DFT results

Ga₇P₃As₃Sb in Cm, No. 8, neutral Ga vacancy defect (site 6 of 7), 42-atom simulation cell, with respect to the elemental phases / TM (remark: doubtful: it includes the strain energy of another functional's geometry) / defect formation energy 3.12 eV
In₂Ga₂AsSb₃ in Amm2, No. 38, neutral In-on-As antisite, 32-atom simulation cell, with respect to the elemental phases / HSE06 (remark: doubtful: it includes the strain energy of another functional's geometry) / defect formation energy 1.69 eV
SrAu4As2 in P42/mnm, neutral As vacancy, 28-atom cell, from the pure elements / r²SCAN / defect formation energy 0.39 eV
Mg₂Zn₄S₅Te in P3, No. 143, neutral Zn vacancy defect (next to 3 S and 1 Te), 36-atom simulation cell, with respect to the elemental phases / r²SCAN / defect formation energy 3.93 eV
SrCa₂YPd in P4/mmm, No. 123, neutral Sr self-interstitial, 30-atom simulation cell, with respect to the elemental phases / r²SCAN / defect formation energy 0.72 eV
HfZr2TaN4 in P3m1, neutral Ta vacancy, 32-atom cell, from the pure elements / HSE06 (remark: doubtful: it includes the strain energy of another functional's geometry) / defect formation energy 2.87 eV
Ti4Nb4Si5Ge3 in Pm, neutral Ge vacancy (site 2 of 3), 32-atom cell, from the pure elements / r²SCAN+SOC (remark: doubtful: it includes the strain energy of another functional's geometry) / defect formation energy 2.11 eV
SrYZn₂Ga₂ in P-3m1, No. 164, neutral Ga-on-Y antisite, 24-atom simulation cell, with respect to the elemental phases / HSE06 (remark: doubtful: it includes the strain energy of another functional's geometry) / defect formation energy 2.64 eV
Ca3Mg2Au3 in P63/mcm, neutral Au-on-Mg antisite, 32-atom cell, from the pure elements / PBEsol / defect formation energy -0.20 eV
Si₃CSn₂ in Cm, No. 8, neutral C vacancy defect, 36-atom simulation cell, with respect to the elemental phases / r²SCAN / defect formation energy 0.59 eV
BaZn₂AlGe in I4mm, No. 107, neutral Ge vacancy defect, 25-atom simulation cell, with respect to the elemental phases / PBEsol (remark: doubtful) / defect formation energy 2.03 eV
Ir₄Ni₅ in I4/mmm, No. 139, neutral Ni vacancy defect (next to 8 Ir and 4 Ni), supercell of 27 atoms, under nickel-rich conditions / r²SCAN / defect formation energy 1.23 eV